Computed values

## TaRu3 in I4/mmm
r2SCAN meta-GGA results
elastic constant (C11): 419 GPa
elastic constant (C12): 242 GPa
elastic constant (C13): 234 GPa
elastic constant (C33): 399 GPa
elastic constant (C44): 184 GPa
elastic constant (C66): 194 GPa

## Sc4Ta2Ge3C3 in C2/c
r2SCAN meta-GGA results
states at the Fermi level per eV per atom of its element (Sc 3d): 0.43
states at the Fermi level per eV per atom of its element (Ta 5d): 0.62
states at the Fermi level per eV per atom of its element (Ge 4s): 0.011
states at the Fermi level per eV per atom of its element (Ge 4p): 0.16
states at the Fermi level per eV per atom of its element (C 2p): 0.079

## LaBiCu2O2Te2 in P4mm
r2SCAN meta-GGA results
electron density of states mass: 0.14 m_e
effective density of conduction states at 300 K: 1.3e+18 per cm³
distance to the next conduction band: 1.39 eV
hole mass: 0.61 m_e
hole density of states mass: 3.5 m_e
effective density of valence states at 300 K: 1.6e+20 per cm³

## La2YAu2Zn2Si4 in Immm
r2SCAN meta-GGA results
formation energy: -0.69 eV per atom